[HSE06 hybrid DFT] YBiO2Se [Cmcm], -1.2% biaxial strain in the (100) plane: effective mass of electrons = 0.55 mₑ
[HSE06+D3] C₆H₄BrNO [P2₁/c, #14], under 6 GPa pressure: effective mass of electrons = 2.62 mₑ
[HSE06 hybrid DFT] CsK₃S₂ [P-4m2, #115], in the unit cell of CsRb₃S₂: effective mass of electrons = 0.37 mₑ
[r2SCAN+D3(BJ)] C₁₂H₁₆CdN₂S₈ [C2/m, #12]: effective mass of electrons = 1.75 mₑ
[HLE17] SrAu₂SnSe₄ [I222, #23] (remark: doubtful): effective mass of electrons = 0.66 mₑ
[TASK] Bi₂OS₂ [P4/nmm, #129]: effective mass of electrons = 0.23 mₑ
[HLE17] MgCdHg₂Se₄ [R3m, #160]: effective mass of electrons = 0.08 mₑ
[r2SCAN meta-GGA] Tl₂MnFCl₃ [Immm, #71] (remark: not the ground state): effective mass of electrons = 0.43 mₑ
[rSCAN] ZrSnSe₂S₂ [P-4, #81]: effective mass of electrons = 0.65 mₑ
[mBJ] Ta₄Ir₅Bi₅ [I-4, #82] (remark: doubtful): effective mass of electrons = 0.44 mₑ
[LAK] SrMoS4 [I41/amd]: effective mass of electrons = 0.62 mₑ
[mBJ] InSiO₃ [P-31m, #162], -3% axial strain in the [1-100] direction: effective mass of electrons = 0.46 mₑ
[r2SCAN meta-GGA] Mg2PbCl6 [P-31m]: effective mass of electrons = 0.89 mₑ
[rev-vdW-DF2] AlB₂N₂As [Fmm2, #42] (remark: doubtful): effective mass of electrons = 0.34 mₑ
[r2SCAN meta-GGA] BaPbAl₄O₈ [Pm, #6] (remark: doubtful): effective mass of electrons = 4.24 mₑ
[rVV10] urea phase IV (CH₄N₂O): effective mass of electrons = 0.84 mₑ
[DFT-LDA] Si2H7N3O2 [P-1]: effective mass of electrons = 2.96 mₑ
[r2SCAN meta-GGA] SiN₂ [Pa-3, #205], +2.4% biaxial (001) strain at constant perpendicular cell length: effective mass of electrons = 0.60 mₑ
[DFT (PBEsol)] LiZnSeH [R-3m]: effective mass of electrons = 0.46 mₑ
[DFT (PBEsol)] Sr4MgTe5 [I4/mmm]: effective mass of electrons = 0.35 mₑ
[rVV10] C₆H₁₄Fe₂N₄O₄Te₂ [P-1, #2] (remark: doubtful): effective mass of electrons = 7.09 mₑ
[r2SCAN meta-GGA] LaSn₂BiO₆ [R-3, #148], +1.5% [11-20] uniaxial strain, lateral dimensions fixed: effective mass of electrons = 0.80 mₑ
[vdW-DF] orthorhombic YCrO₃, +1.6% axial strain in the [100] direction (remark: not the ground state; doubtful: the result may have an error that comes from the set-up or the analysis): effective mass of electrons = 2.20 mₑ
[r2SCAN meta-GGA] Pb₅SSe₂Te₂ [R-3m, #166], R-3m-type order, 43% pairs of dissimilar atoms (remark: doubtful): effective mass of electrons = 0.24 mₑ